Calculated properties

crystal & symmetry & case & functional & remark & substitutional energy [eV] \\
\hline
TaSe2 & - & Sb substituting for Ta in a sheet, 1 in 12 & r2SCAN+SOC & doubtful: it includes the strain energy of another functional's geometry & 2.99 \\
calcium orthostannate (Ca$_2$SnO$_4$) & Pbam, No. 55 & In incorporated on the Ca sublattice, sublattice concentration 1/8 & MS1 & doubtful: it includes the strain energy of another functional's geometry & 4.92 \\